Simulation summary

crystal; system; functional; minimum adsorbate–surface Si–Co distance [angstrom]; d_min(Si_ads-Si_surf) [angstrom]; minimum adsorbate–surface H–Co distance [angstrom]; d_max(Si-H) within the adsorbate [angstrom]
SiH3 on Co/Si-terminated CoSi(100) with 4.3 preadsorbed PF3 per nm²; cell cross-section 1.17 nm^2; rev-vdW-DF2; 2.25; 2.77; 1.56; 1.75